- Zr2PbGeS6Se2 in Cm: LDA formation energy -1.07 eV/atom
- La8Se11S in No. 6: N12 formation energy -1.97 eV/atom
- Hf2N2Se in No. 194: LDA formation energy -1.90 eV/atom
- YHf2N3 (yttrium hafnium nitride) in No. 164: SevenNet-0 (machine-learned potential) formation energy -1.78 eV/atom
- BaSr7Pb16 intermetallic in No. 6: r²SCAN (remark: doubtful: it includes the strain energy of another functional's geometry) formation energy -0.52 eV/atom
- SrRh2SiAs in No. 107: PET-OMAD-S (machine-learned potential) formation energy -0.90 eV/atom
- Al2B4AsP3Sb2 in No. 8: HSE06 formation energy -0.07 eV/atom
- Sc3CuNi2 in P4/mmm: vdW-DF formation energy -0.44 eV/atom
- Sc2GaP (scandium gallium phosphide) in No. 63: PBEsol formation energy -1.10 eV/atom
- Hf2Zr3N4 (hafnium zirconium nitride) in No. 164: WC (remark: doubtful: it includes the strain energy of another functional's geometry) formation energy -1.74 eV/atom
- RuPdSi2 (ruthenium palladium silicide) in No. 26: TM formation energy -0.69 eV/atom
- YScSeS in No. 6: BEEF-vdW formation energy -1.80 eV/atom
- NbV2S6 (niobium vanadium sulfide) in No. 148: HSE06 (remark: doubtful: it includes the strain energy of another functional's geometry) formation energy -1.04 eV/atom
- PdAg7 intermetallic in No. 225: PBEsol formation energy -0.03 eV/atom
- CuAlS2 (copper aluminum sulfide) in No. 5: LDA (remark: doubtful: it includes the strain energy of another functional's geometry) formation energy -0.75 eV/atom
- Ta5Nb intermetallic in No. 123: MS-PBEl formation energy 0.00 eV/atom
- TiRu3O8 (titanium ruthenium oxide) in No. 71: vdW-DF (remark: doubtful: it includes the strain energy of another functional's geometry) formation energy -1.67 eV/atom
- AuIn2SbTe2 in I-4m2: PET-OMAD-S (machine-learned potential) formation energy -0.12 eV/atom
- Au2InAlS2Se2 in C2: r²SCAN formation energy -0.55 eV/atom
- Ru2NiAl3 in Cmmm: LDA (remark: doubtful: it includes the strain energy of another functional's geometry) formation energy -0.73 eV/atom
- MgHfAu2Si2 in P-6m2: LDA (remark: doubtful: it includes the strain energy of another functional's geometry) formation energy -0.55 eV/atom
- Rb2HfCl2I4 in No. 12: HSE06 formation energy -1.65 eV/atom
- Ta2SiC in No. 166: PBEsol formation energy -0.44 eV/atom
- TlBiO4 (thallium bismuth oxide) in No. 65: r2SCAN+rVV10 (remark: doubtful: the cells may differ in a second way, such as a distortion that only some of them made, so their differences needn't come from the stated change) formation energy -0.88 eV/atom